Relaxed structures from a DFT study of Be on Ga's site next to Fe on Ga's site in GaN (P63mc)

They can include metastable forms, forms that only their symmetry keeps from distorting, and reference structures, such as a clean host or a free molecule. Many lattices were held, and may come from another functional. Learned potentials proposed many of the starting structures, and made any amorphous part.

A supercell with the defect (1 Be, 1 Fe, 76 Ga and 78 N atoms, net moment 6 μB), relaxed in HSE06:
156
Lattice="11.1438 -2.7574 5.1846 -1.592 -8.2721 10.3692 6.3679 -5.5148 -10.3692" pbc="T T T"
N 7.961 -6.441 -8.398
Ga 6.36 -7.359 -7.768
N 6.365 -7.354 -5.818
N 9.551 -7.357 -5.816
N 12.733 -7.354 -5.824
N 4.772 -4.594 -5.817
Ga 6.367 -9.193 -5.182
Ga 4.773 -6.433 -5.18
Ga 7.958 -6.435 -5.182
Ga 11.142 -6.437 -5.181
N 6.368 -9.188 -3.231
N 9.529 -9.214 -3.225
N 12.728 -9.196 -3.229
N 15.916 -9.194 -3.226
N 4.773 -6.426 -3.227
N 7.957 -6.435 -3.229
N 11.136 -6.442 -3.227
N 6.366 -3.675 -3.229
N 3.175 -3.646 -3.226
Ga 4.809 -10.162 -2.605
Ga 7.926 -10.164 -2.604
Ga 11.131 -10.117 -2.593
Ga 14.321 -10.114 -2.59
Ga 6.365 -7.354 -2.592
Ga 9.541 -7.368 -2.593
Ga 12.73 -7.357 -2.59
Ga 15.909 -7.356 -2.585
Ga 4.766 -4.582 -2.594
Ga 7.956 -4.596 -2.594
N 4.776 -10.11 -0.643
N 7.962 -10.109 -0.642
N 11.144 -10.11 -0.637
N 14.327 -10.113 -0.635
N 3.185 -7.353 -0.641
N 6.368 -7.354 -0.637
N 12.735 -7.353 -0.636
N 9.553 -7.349 -0.637
N 4.777 -4.595 -0.639
N 7.959 -4.595 -0.64
N 11.148 -4.593 -0.638
N 3.185 -1.839 -0.642
N 6.369 -12.867 -0.379
Ga 14.331 -11.953 0.002
Ga 4.729 -11.919 0.02
Ga 8.012 -11.919 0.017
Ga 11.15 -11.95 -0.004
Ga 6.369 -9.192 -0.002
Ga 9.555 -9.184 -0.004
Ga 12.737 -9.191 0.001
Ga 4.776 -6.434 -0.002
Ga 7.959 -6.432 0
Ga 11.146 -6.428 0.003
Ga 14.324 -6.428 0.005
Ga 3.187 -3.679 -0.005
Ga 6.369 -3.676 0
Ga 9.552 -3.678 -0.004
Ga 1.593 -0.976 0.018
N 1.592 -6.433 1.947
N 9.552 -3.691 1.947
N 9.555 -14.707 1.956
N 14.349 -11.97 1.956
N 4.77 -11.944 1.974
N 7.97 -11.943 1.971
N 11.149 -11.947 1.954
N 3.183 -9.191 1.952
N 6.368 -9.191 1.954
N 9.556 -9.18 1.953
N 12.743 -9.191 1.956
N 4.775 -6.434 1.954
N 7.958 -6.434 1.955
N 11.157 -6.406 1.957
N 3.183 -3.677 1.953
N 6.369 -3.677 1.955
Ga 6.37 -12.866 2.597
Ga 9.564 -12.872 2.599
Ga 12.746 -12.869 2.59
Ga 4.775 -10.101 2.601
Ga 7.964 -10.097 2.598
Ga 11.147 -10.106 2.589
Ga 14.336 -10.123 2.589
Ga 3.18 -7.351 2.591
Ga 6.367 -7.351 2.593
Ga 9.562 -7.334 2.588
Ga 12.739 -7.345 2.59
Ga 1.589 -4.598 2.59
Ga 4.776 -4.596 2.592
Ga 7.963 -4.595 2.593
Ga 11.179 -4.541 2.58
Ga 3.193 -1.844 2.601
Ga 6.381 -1.839 2.59
N 6.367 -12.868 4.549
N 12.736 -12.868 4.545
N 1.589 -10.107 4.547
N 7.958 -10.109 4.549
N 11.143 -10.11 4.544
N 3.179 -7.352 4.546
N 6.364 -7.352 4.548
N 9.55 -7.351 4.543
N 12.736 -7.352 4.545
N 1.589 -4.599 4.547
N 4.774 -4.596 4.547
N 7.96 -4.595 4.548
N 11.145 -4.596 4.542
N 14.326 -15.625 4.556
N 9.552 -12.87 4.55
N 4.775 -10.108 4.551
Ga 12.728 -14.706 5.183
Ga 4.774 -11.947 5.187
Ga 7.96 -11.948 5.186
Ga 11.144 -11.949 5.182
Ga 14.327 -11.944 5.179
Ga 3.181 -9.189 5.187
Ga 6.367 -9.189 5.189
Ga 9.552 -9.189 5.181
Ga 12.737 -9.19 5.178
Ga 1.585 -6.438 5.188
Ga 4.769 -6.435 5.188
Ga 7.957 -6.434 5.184
Ga 11.141 -6.437 5.179
Ga 3.18 -3.683 5.19
Ga 6.366 -3.678 5.185
Ga 9.552 -3.679 5.186
N 12.73 -14.707 7.14
N 11.141 -11.953 7.133
N 7.959 -11.949 7.14
N 3.184 -9.191 7.138
N 6.365 -9.192 7.142
N 9.549 -9.191 7.133
N 4.746 -6.441 7.142
N 7.949 -6.437 7.139
N 11.14 -6.435 7.137
N 1.485 -6.499 7.154
Be 0.012 -7.35 7.326
Ga 9.55 -12.871 7.776
Ga 12.733 -12.867 7.777
Ga 1.562 -10.055 7.765
Ga 4.769 -10.108 7.777
Ga 7.959 -10.109 7.777
Ga 11.143 -10.111 7.763
Ga 3.124 -7.355 7.766
Ga 6.35 -7.353 7.775
Ga 9.545 -7.355 7.775
N 4.775 -10.109 9.733
N 7.964 -10.109 9.733
N 11.146 -10.111 9.707
N 3.186 -7.352 9.728
N 6.369 -7.353 9.729
N 9.553 -7.356 9.73
Ga 11.144 -11.939 10.372
Ga 3.185 -9.19 10.37
Ga 6.37 -9.191 10.369
Ga 9.563 -9.195 10.369
N 11.147 -11.814 12.338
N 9.689 -9.25 12.331
N 6.381 -9.19 12.321
Fe 8.026 -10.108 12.946

A supercell with the defect (1 Be, 1 Fe, 76 Ga and 78 N atoms, net moment 4 μB), relaxed in HSE06:
156
Lattice="11.1438 -2.7574 5.1846 -1.592 -8.2721 10.3692 6.3679 -5.5148 -10.3692" pbc="T T T"
N 7.959 -6.434 -8.427
Ga 6.365 -7.354 -7.779
N 6.369 -7.359 -5.824
N 9.553 -7.35 -5.826
N 12.745 -7.349 -5.822
N 4.781 -4.591 -5.843
Ga 6.363 -9.195 -5.174
Ga 9.554 -9.188 -5.185
Ga 4.779 -6.429 -5.195
Ga 7.957 -6.425 -5.2
Ga 11.148 -6.432 -5.187
N 6.354 -9.205 -3.214
N 9.551 -9.19 -3.231
N 12.736 -9.19 -3.229
N 15.922 -9.189 -3.226
N 4.777 -6.436 -3.237
N 7.954 -6.436 -3.239
N 11.142 -6.433 -3.232
N 3.187 -3.682 -3.237
N 6.369 -3.678 -3.237
Ga 7.958 -10.102 -2.588
Ga 11.145 -10.109 -2.593
Ga 14.331 -10.106 -2.593
Ga 6.364 -7.361 -2.591
Ga 12.735 -7.351 -2.593
Ga 9.549 -7.35 -2.597
Ga 15.935 -7.34 -2.626
Ga 4.779 -4.601 -2.596
Ga 7.958 -4.6 -2.593
Ga 4.771 -10.141 -2.538
N 6.529 -12.962 -0.738
N 4.746 -10.226 -0.585
N 7.96 -10.112 -0.638
N 11.144 -10.11 -0.638
N 14.33 -10.113 -0.636
N 3.187 -7.363 -0.639
N 6.36 -7.388 -0.635
N 9.55 -7.353 -0.641
N 12.734 -7.352 -0.638
N 4.784 -4.609 -0.641
N 7.961 -4.605 -0.636
N 11.14 -4.593 -0.636
N 3.205 -1.862 -0.643
Ga 14.338 -11.951 0.009
Ga 8.008 -11.933 0.002
Ga 11.163 -11.948 0.001
Ga 6.33 -9.248 0.004
Ga 9.552 -9.187 -0.001
Ga 12.738 -9.191 -0.001
Ga 4.78 -6.449 0
Ga 7.95 -6.449 0
Ga 11.142 -6.433 -0.002
Ga 14.332 -6.436 -0.011
Ga 3.193 -3.697 0.002
Ga 6.372 -3.683 0.001
Ga 9.549 -3.674 0.01
Ga 1.603 -0.971 0.002
Be 4.455 -11.763 0.119
N 4.751 -11.934 1.812
N 7.957 -11.948 1.941
N 9.557 -14.708 1.952
N 14.337 -11.96 1.966
N 11.143 -11.949 1.953
N 3.176 -9.187 1.956
N 6.366 -9.191 1.955
N 9.552 -9.191 1.953
N 12.738 -9.195 1.954
N 1.592 -6.433 1.954
N 4.775 -6.433 1.955
N 7.96 -6.43 1.956
N 11.143 -6.435 1.954
N 3.185 -3.677 1.956
N 6.37 -3.676 1.955
N 9.555 -3.66 1.97
Ga 6.326 -12.845 2.524
Ga 9.549 -12.87 2.589
Ga 12.735 -12.868 2.597
Ga 4.772 -10.129 2.557
Ga 7.956 -10.108 2.587
Ga 11.143 -10.111 2.592
Ga 14.332 -10.117 2.591
Ga 3.184 -7.353 2.592
Ga 6.368 -7.354 2.589
Ga 9.549 -7.353 2.591
Ga 12.738 -7.356 2.589
Ga 1.591 -4.595 2.594
Ga 4.779 -4.595 2.594
Ga 7.965 -4.589 2.598
Ga 11.135 -4.599 2.597
Ga 3.186 -1.835 2.591
Ga 6.376 -1.838 2.594
N 6.354 -12.863 4.502
N 9.545 -12.867 4.541
N 12.723 -12.861 4.548
N 1.589 -10.108 4.549
N 4.776 -10.113 4.525
N 7.958 -10.11 4.54
N 11.141 -10.108 4.546
N 9.551 -7.351 4.545
N 12.738 -7.357 4.545
N 6.374 -7.343 4.545
N 4.782 -4.591 4.548
N 11.145 -4.597 4.547
N 14.413 -15.543 4.6
N 3.186 -7.35 4.55
N 1.592 -4.595 4.552
N 7.984 -4.569 4.552
Ga 12.749 -14.699 5.184
Ga 7.946 -11.952 5.165
Ga 14.327 -11.962 5.184
Ga 4.775 -11.947 5.174
Ga 11.136 -11.946 5.183
Ga 3.188 -9.194 5.174
Ga 6.365 -9.188 5.171
Ga 9.548 -9.19 5.182
Ga 12.737 -9.197 5.183
Ga 1.591 -6.434 5.182
Ga 4.781 -6.43 5.184
Ga 7.968 -6.415 5.182
Ga 11.142 -6.437 5.184
Ga 6.378 -3.671 5.186
Ga 9.583 -3.616 5.191
N 12.729 -14.702 7.14
N 7.952 -11.953 7.126
N 11.136 -11.947 7.139
N 3.188 -9.194 7.133
N 6.366 -9.19 7.129
N 9.549 -9.191 7.136
N 1.595 -6.432 7.148
N 4.78 -6.433 7.139
N 7.961 -6.43 7.137
N 11.146 -6.435 7.137
Ga 9.544 -12.866 7.774
Ga 12.73 -12.865 7.775
Ga 1.602 -10.118 7.774
Ga 4.781 -10.113 7.774
Ga 7.955 -10.115 7.766
Ga 11.142 -10.109 7.771
Ga 3.194 -7.359 7.776
Ga 6.374 -7.354 7.775
Ga 9.551 -7.351 7.772
Fe -0.014 -7.346 7.78
N 4.786 -10.116 9.731
N 7.959 -10.116 9.721
N 11.145 -10.11 9.727
N 3.211 -7.361 9.727
N 6.38 -7.357 9.733
N 9.555 -7.353 9.726
Ga 11.141 -11.947 10.364
Ga 3.196 -9.199 10.368
Ga 6.379 -9.196 10.377
Ga 9.548 -9.191 10.352
N 11.142 -11.954 12.332
N 6.383 -9.195 12.335
N 9.559 -9.197 12.297
Ga 7.984 -10.093 13.017
